First-principles data

| crystal | symmetry | case | functional | result |
|---|---|---|---|---|
| TaC | R3m | - | PBEsol | mean density of states in a window of roughly ±0.2 eV centred on E_F 0.455 states/eV per atom |
| CuIn intermetallic | R-3m | - | PBE | mean density of states in a window of roughly ±0.2 eV centred on E_F 0.410 states/eV per atom; ΔE relative to P4/mmm 34.04 meV atom⁻¹ |
| PbGeSe3 | P3m1 | biaxially strained by +3% in the (0001) plane | rVV10 | mean density of states in a window of roughly ±0.2 eV centred on E_F 0.506 states/eV per atom; elastic strain energy 7.452 meV atom⁻¹; mean in-plane stress σ_∥ (positive = tensile) 1.557 GPa |
| PtPdSe4 (platinum palladium selenide) | P2/m | - | rev-vdW-DF2 | mean density of states in a window of roughly ±0.2 eV centred on E_F 0.362 states/eV per atom |